DFT results

crystal	space group	method	remark	result	experiment
Sn₃SSeTe	Cm	PET-OMAD-S (machine-learned potential)	-	Voigt–Reuss–Hill shear modulus 17.07 GPa; Hill-averaged Young's modulus 44.00 GPa; Poisson's ratio (Hill) 0.289; v_L (polycrystal) 3.097 km s⁻¹; transverse wave speed c_T in a polycrystalline solid 1.688 km s⁻¹; Debye temperature from elastic constants 185.8 K	-
Ti₃Mn₃InSb	Amm2	PET-OMat-S (machine-learned potential)	-	Voigt–Reuss–Hill shear modulus 44.55 GPa; Hill-averaged Young's modulus 112.3 GPa; Poisson's ratio (Hill) 0.260; v_L (polycrystal) 4.486 km s⁻¹; transverse wave speed c_T in a polycrystalline solid 2.554 km s⁻¹; Debye temperature from elastic constants 331.6 K	-
wurtzite ZnTe	-	MACE-MPA-0 (machine-learned potential)	-	Voigt–Reuss–Hill shear modulus 20.79 GPa; Hill-averaged Young's modulus 54.32 GPa; elastic stiffness constant C11 76.65 GPa; elastic stiffness constant C12 36.85 GPa; elastic stiffness constant C13 26.38 GPa; elastic stiffness constant C33 88.07 GPa	ZnTe (F-43m): shear modulus 23.5 GPa, Young's modulus 61.1 GPa
La₃AlP	Pm3̄m	PET-MAD-S 1.6 (machine-learned potential)	-	Voigt–Reuss–Hill shear modulus 26.42 GPa; Hill-averaged Young's modulus 66.70 GPa; elastic stiffness constant C11 130.1 GPa; elastic stiffness constant C12 5.13 GPa; elastic stiffness constant C44 13.55 GPa; Poisson's ratio (Hill) 0.262	-
MgSnCSe	R3m	GGA-PBEsol	-	Voigt–Reuss–Hill shear modulus 15.79 GPa; Hill-averaged Young's modulus 42.86 GPa; elastic stiffness constant C11 91.77 GPa; elastic stiffness constant C12 45.19 GPa; elastic stiffness constant C13 23.02 GPa; elastic stiffness constant C33 87.29 GPa	-
Fe6PtPd	P4/mmm	EAM (force field)	-	Voigt–Reuss–Hill shear modulus 42.79 GPa; Hill-averaged Young's modulus 117.1 GPa; elastic stiffness constant C11 169.1 GPa; elastic stiffness constant C12 136.9 GPa; elastic stiffness constant C13 138.4 GPa; elastic stiffness constant C33 167.6 GPa	-
Hg₂SSe	P3m1	PET-OMat-S (machine-learned potential)	-	Voigt–Reuss–Hill shear modulus 14.71 GPa; Hill-averaged Young's modulus 39.77 GPa; elastic stiffness constant C11 64.26 GPa; elastic stiffness constant C12 37.24 GPa; elastic stiffness constant C13 30.49 GPa; elastic stiffness constant C33 77.16 GPa	-
Sn₄S₇Se	R3m	PET-MAD-S 1.6 (machine-learned potential)	-	Voigt–Reuss–Hill shear modulus 27.69 GPa; Hill-averaged Young's modulus 69.15 GPa; elastic stiffness constant C11 86.40 GPa; elastic stiffness constant C12 26.76 GPa; elastic stiffness constant C13 22.39 GPa; elastic stiffness constant C33 96.86 GPa	-
Cu₂ZnPbS₄	Pmn2₁	PET-OMat-S (machine-learned potential)	-	Voigt–Reuss–Hill shear modulus 22.68 GPa; Hill-averaged Young's modulus 60.76 GPa	-
Pb₃HgSe₄	R3̄m	GFN1-xTB (tight binding)	doubtful: the cell is unstable against strain in DFT	Voigt–Reuss–Hill shear modulus 40.54 GPa; Hill-averaged Young's modulus 105.4 GPa; elastic stiffness constant C11 134.6 GPa; elastic stiffness constant C12 49.66 GPa; elastic stiffness constant C13 74.91 GPa; elastic stiffness constant C33 121.8 GPa	-
Ga₂AlAs₃	Cm	PET-OMAD-S (machine-learned potential)	-	Voigt–Reuss–Hill shear modulus 36.77 GPa; Hill-averaged Young's modulus 92.75 GPa; highest zone-center phonon frequency of the computed cell 346.8 1/cm; energy difference ΔE with respect to the Imm2 ordered configuration -0.590 meV/atom	-
YHg	Pm-3m	MACE-MPA-0 (machine-learned potential)	-	Voigt–Reuss–Hill shear modulus 23.63 GPa; Hill-averaged Young's modulus 62.99 GPa; elastic stiffness constant C11 83.21 GPa; elastic stiffness constant C12 52.50 GPa; elastic stiffness constant C44 31.56 GPa; Poisson's ratio (Hill) 0.333	-
CoPt₂NiAl₄	Pm	SevenNet-l3i5 (machine-learned potential)	-	Voigt–Reuss–Hill shear modulus 49.82 GPa; Hill-averaged Young's modulus 136.1 GPa; Poisson's ratio (Hill) 0.366; v_L (polycrystal) 4.978 km s⁻¹; transverse wave speed c_T in a polycrystalline solid 2.291 km s⁻¹; Debye temperature from elastic constants 323.0 K	-
Ga₅PAs₂Sb₂	Cm	MACE-MPA-0 (machine-learned potential)	-	Voigt–Reuss–Hill shear modulus 30.23 GPa; Hill-averaged Young's modulus 76.99 GPa	-
Ag2CuO2	R-3m	PET-OMat-S (machine-learned potential)	-	Voigt–Reuss–Hill shear modulus 21.89 GPa; Hill-averaged Young's modulus 61.95 GPa; elastic stiffness constant C11 173.9 GPa; elastic stiffness constant C12 94.71 GPa; elastic stiffness constant C13 93.24 GPa; elastic stiffness constant C33 180.5 GPa	-
HfZrMo₂N₄	Cm	PET-OMat-S (machine-learned potential)	-	Voigt–Reuss–Hill shear modulus 149.8 GPa; Hill-averaged Young's modulus 381.4 GPa; highest zone-center phonon frequency of the computed cell 640.4 1/cm; relative energy vs. the Pmm2 ordering with 46% heteroatomic pairs -143.7 meV/atom	-